Ni3Sn4 (space group C2/m), Ni3Sn4-type structure, axes b < c < a, β = 105°, in shear on (100) along [010], other stresses relaxed by r2SCAN meta-GGA => lowest phonon frequency (over a small supercell's wavevectors without the translations, negative if imaginary, at 24.5% shear strain) -0.20 THz
amorphous In-Ga-Zn oxide (In:Ga:Zn = 2:1:2), O atom (neighbours Zn at 1.97 Å (which has 4 O), In at 2.05 Å (4 O), In at 2.17 Å (6 O), Zn at 2.44 Å (5 O); 2.22 Å from the defect) at an O vacancy (charge +2; the missing O was bonded to 2 In, 1 Ga and 1 Zn; nearest metals Zn at 2.0 Å, Ga at 2.5 Å, In at 2.6 Å, In at 2.7 Å and Ga at 2.8 Å) by r²SCAN with a full core hole (remark: such values missed their lab check; a learned potential made the glass) => shift of the onset of the O K-edge absorption (relative to the same atom without the defect) -0.30 eV, shift of the centroid of the O K-edge absorption (relative to the same atom without the defect) -0.44 eV
wurtzite aluminum nitride, nearest-neighbor V_{Al}–Ge_{Al} pair, charge -1, spin 1/2, about Cs symmetry, nucleus: Ge with 4 N at 1.79 to 1.91 Å, part of the defect, 4.9 Å from the atom with the most spin by HSE06 hybrid DFT => quadrupole coupling eQVzz/h of ⁷³Ge 40.3 MHz, field-gradient asymmetry η 0.35, net spin on the atom (in its Voronoi cell) 0.000 electrons
chlorine-on-oxygen substitutional defect in InGaZnO4 (amorphous, low density, 5.53 g/cm³), fourfold-coordinated O site, originally 1.86 Å from Ga, 1.94 Å from Zn, 2.32 and 2.40 Å from two In by HSE06 (relaxed in HSE06) (remark: a learned potential made the glass; not checked against measurements; one site in one model; one of its charges may have a lower form; the ion has left its site, so it's more like an interstitial near a neutral vacancy; includes a lasting rearrangement of the glass; a lower form of another sort isn't counted) => transition level below conduction band (+1/-1) -0.20 eV
diffusion of the pair of substitutional S and a vacancy on Si sites along the coincidence interface of C54 TiSi2(001) with bcc Ta(110), matched at 6:15 surface cells, rotated by 10.7°, Ta strained by 1.6% and 0.2%, with a the shortest axis and c the longest by DFT (PBEsol) (remark: the same calculation in r2SCAN missed its lab check; an idealized interface) => segregation energy from the same defect in bulk TiSi2 (negative if bound) -2.12 eV
monoclinic HfO2 (space group P21/c), Mg on Hf's site next to S on O's site, charge -2, on the O site with 3 Hf at 2.04 to 2.14 Å by r2SCAN meta-GGA (remark: such values missed their lab check) => initial-state O 1s binding-energy shift from the perfect crystal (one atom 3.7 Å from the defect's centre) -0.49 eV, initial-state O 1s binding-energy shift from the perfect crystal (one atom 3.9 Å from the defect's centre) -0.34 eV, initial-state O 1s binding-energy shift from the perfect crystal (one atom 4.0 Å from the defect's centre) -0.40 eV, initial-state O 1s binding-energy shift from the perfect crystal (one atom 4.9 Å from the defect's centre) -0.54 eV
a-Al2O3-coated a-In3GaZn2O8, O vacancy (charge 0; 5.2 Å into the amorphous In3GaZn2O8 from the interface; nearest its centre are Zn at 1.5 Å, Zn at 1.8 Å and In at 2.0 Å) in a stack by PBEsol on HSE06 geometries (remark: atoms' shifts narrowly missed their lab check; one small model of the interface) => initial-state O 1s binding-energy shift caused by the defect (mean over 2 atoms 3.5 Å from the defect's centre) 0.15 eV, initial-state O 1s binding-energy shift caused by the defect (one atom 3.6 Å from the defect's centre) -0.12 eV, initial-state Ga 2p binding-energy shift caused by the defect (one atom 3.7 Å from the defect's centre) 0.02 eV
Ga2O3 in the amorphous state, O atom (bonded to 4 Ga; 2.57 Å from the defect) at interstitial H (charge -1; as H on metal; nearest metals Ga at 1.6 Å, Ga at 2.8 Å, Ga at 2.9 Å, Ga at 3.0 Å and Ga at 3.2 Å) by HSE06 on r²SCAN geometries (remark: such values missed their lab check; a learned potential made the glass; usually not the lowest form at this charge) => quadrupole coupling C_Q of ¹⁷O 3.39 MHz
adsorbed SiH on Si-terminated Mo3Si(110) carrying 4.4 pre-adsorbed Cl per nm², surface cell area 1.35 nm² by optB88-vdW//rev-vdW-DF2 (remark: the same calculation in rev-vdW-DF2 missed its lab check on clean surfaces) => formation energy (against SiH4(g) and H2(g)) -0.73 eV
single Fe adatom at a triangular-microfacet step edge (B step) on the (111) face of Ir by transition-state theory on RPBE with r²SCAN+rVV10's prefactor (remark: the same calculation in r2SCAN+rVV10 missed its lab check on barriers; the prefactor is assumed, and may be tenfold off) => rate per path of descending the step by exchange (25 °C) 0.46 s⁻¹, rate per path of descending the step by exchange (100 °C) 170 s⁻¹, rate per path of descending the step by exchange (250 °C) 150000 s⁻¹, rate per path of descending the step by exchange (400 °C) 6.3e+06 s⁻¹
(10-10) facet of LaCl3, reaction La(tfac)2* + Cl* → La vacancy + LaCl(tfac)2(g) (tfac = trifluoroacetylacetonate) at a top La atom (originally bonded to 8 Cl), 1.96 nm² surface cell by rev-vdW-DF2//r²SCAN+rVV10 (remark: not checked against measurements) => desorption energy of the etch product 3.94 eV
H-terminated Si0.5Ge0.5(100)-(2×1) (one H per dimer atom), C atom (in C2H5Zn; bonded to 2 H, C and Zn) of the adsorbed product of the step Si-H* + ZnEt2 → Si-ZnEt* + C2H6, at a coverage of 0.82/nm² by r²SCAN ΔSCF on r²SCAN+rVV10 geometries (remark: not checked against measurements; one random arrangement of the alloy; the product may have lower forms) => core-level C 1s binding-energy shift (relative to C bonded to 2 H, C and Zn in gaseous ZnEt2) -1.09 eV, initial-state part of the C 1s shift (relative to C bonded to 2 H, C and Zn in gaseous ZnEt2) 0.43 eV, final-state (screening) part of the C 1s shift (relative to C bonded to 2 H, C and Zn in gaseous ZnEt2) -1.52 eV
4H-silicon carbide (space group P6_3mc), nearest-neighbor V_{Si}–Ga_{Si} pair, Si(h) and Si(k) sites, total magnetization 3 μ_B (q = -2) and 2 μ_B (q = -3) by HSE06 hybrid DFT (remark: the spin is unsure; the pair isn't bound at some charges; such energies were too low in their lab check) => vertical emission energy if radiative (electron capture at charge -2) 0.16 eV, vertical photoionization energy (electron release from charge -3) 0.82 eV, vertical emission energy if radiative (hole capture at charge -3) 2.32 eV, vertical photoionization energy (hole release from charge -2) 2.98 eV
amorphous mixed oxide of indium, gallium and zinc in the atomic proportions 10:1:1, metal with a share of the trapped electrons at an O vacancy holding one H (charge -1; with two electrons trapped on metals) by HSE06 ΔSCF on r²SCAN geometries (remark: not checked against measurements; a learned potential made the glass; without the cell's charged background, about 0.2 eV higher per unit of positive charge; most sites may ionize in a larger cell; some sites aren't minima in HSE06; some sites include a lasting rearrangement of the glass; most sites are probably less stable than at charge +1) => core-level Ga 2p binding-energy shift (relative to its element's mean in the defect-free film, mean over 7 sites where that is Ga) -0.41 eV, core-level Ga 2p binding-energy shift (relative to its element's mean in the defect-free film, lowest of 7 sites where that is Ga) -0.71 eV, core-level Ga 2p binding-energy shift (relative to its element's mean in the defect-free film, highest of 7 sites where that is Ga) 0.07 eV, core-level In 3d binding-energy shift (relative to its element's mean in the defect-free film, mean over 33 sites where that is In) -0.38 eV, core-level In 3d binding-energy shift (relative to its element's mean in the defect-free film, lowest of 33 sites where that is In) -1.24 eV, core-level In 3d binding-energy shift (relative to its element's mean in the defect-free film, highest of 33 sites where that is In) 0.08 eV
indium zinc oxide (amorphous, 5 In per 1 Zn), interstitial H (charge 0; as H on metal; nearest metals Zn at 1.8 Å, In at 2.2 Å, In at 2.8 Å, In at 3.0 Å and Zn at 3.1 Å) by HSE06 hybrid DFT (remark: not checked against measurements; a learned potential made the glass; the structure isn't a minimum in HSE06) => energy relative to the mean of the two neighbouring charge states (positive if this form is never stable, counting only the hydride at -1) 2.38 eV
OH-terminated α-cristobalite SiO2(101) with 4.9 OH nm⁻² as single silanols, reaction La-O-H* + Sn(NMe2)4 → La-O-Sn(NMe2)3* + HNMe2 (next cycle's ligand exchange; following O-H* + LaCp3 → O-La(C5H5)2* + CpH and then O-La(C5H5)2* + H2O → O-La(C5H5)(OH)* + CpH and then O-La(C5H5)(OH)* + H2O → O-La(OH)2* + CpH; the grafted La is bonded to two O and two OH of the surface), 1.63 nm² supercell by r²SCAN+rVV10 (remark: not checked against measurements; the reference surface relaxed to a lower form; the starting fragment isn't quite the equation's) => adsorption energy before reaction (negative if bound) -1.99 eV, reaction energy (from the separated reactants to the separated products) -1.31 eV, reaction energy (from the separated reactants to the adsorbed products, before desorption) -2.24 eV, desorption energy of the gaseous product 0.93 eV